We ran DD-RSH-CAM on tetragonal NaBa4CuC2O10 (space group I-42m) (at 12 GPa) and found that its theoretical energy gap is 5.4 eV.
We ran HSE on tetragonal HfTaNbRu3 (space group P4mm) and found that its theoretical energy gap is 0.0 eV.
When tetragonal BaBiO2Br (space group I4mm) is calculated with GW (G0W0@r²SCAN), the theoretical energy gap is 2.9 eV.
When Cd3SSe2 (space group Imm2) is calculated with r²SCANh, the theoretical energy gap is 1.7 eV.
When monoclinic Cu2B2STe2Se (space group C2) is calculated with HSE, the theoretical energy gap is 1.8 eV.
When tetragonal WTiSi2 (space group P4mm) is calculated with LDA, the theoretical energy gap is 0.0 eV.
When monoclinic In5P2As2Sb (space group Cm) is calculated with HSE, the theoretical energy gap is 0.4 eV.
We ran HSE06+D3 on hexagonal ordered Ga0.5Al0.5Se (space group P-6m2) (on the lattice of GaAlTe2) and found that its theoretical energy gap is 0.9 eV.
When monoclinic AlGa3TiO8 (space group Cm) is calculated with DD-PBE0+SOC, the theoretical energy gap is 5.1 eV.
We ran HLE17 on orthorhombic AuNCO (space group Cmcm) and found that its theoretical energy gap is 1.9 eV.
When CaIrSn (space group P4/nmm) (+1.5% biaxial strain in the (001) plane) is calculated with HSE, the theoretical energy gap is 0.0 eV.
When rhombohedral Sr2BiTaO6 (space group R-3) is calculated with HSE, the theoretical energy gap is 3.5 eV.
When tetragonal Mn3SnAs (space group P-4m2) is calculated with HSE, the theoretical energy gap is 0.0 eV.
When 2H-MoTe2 (space group P63/mmc) (-0.5% uniaxial strain along [1-100]) is calculated with LDA, the theoretical energy gap is 0.6 eV. Measurements on unstrained MoTe2 (2H, P63/mmc) find a band gap of 1.0 eV.
When orthorhombic zirconium(IV) molybdate (+1.6% biaxial strain in the (001) plane) is calculated with HSE, the theoretical energy gap is 4.7 eV.
We ran MN12-SX on tetragonal Ca2LaNbO6 (space group I4/m) and found that its theoretical energy gap is 4.7 eV.
When tetragonal W2TiB2 (space group P4/mbm) is calculated with MS1, the theoretical energy gap is 0.0 eV.
When Ca6SSe5 (space group C2/m) is calculated with HSE, the theoretical energy gap is 3.0 eV.
We ran HSE on cubic Cs2KLaI6 (space group Fm-3m) and found that its theoretical energy gap is 4.4 eV.
We ran GGA-PBEsol on tetragonal SnAgIn (space group P4/nmm) and found that its theoretical energy gap is 0.0 eV.
When tetragonal CuAg (space group I4_1/amd) is calculated with r²SCAN, the theoretical energy gap is 0.0 eV.
When Y2In2GaN5 (space group R-3m) is calculated with LDA, the theoretical energy gap is 1.3 eV.
When orthorhombic V2MoO8 (space group Cmm2) (-2% biaxial strain in the (001) plane) is calculated with PBEsol+U, the theoretical energy gap is 1.6 eV.
We ran HSE on Mo3WO12 (space group Cm) (-2.4% biaxial strain in the (001) plane) and found that its theoretical energy gap is 1.9 eV.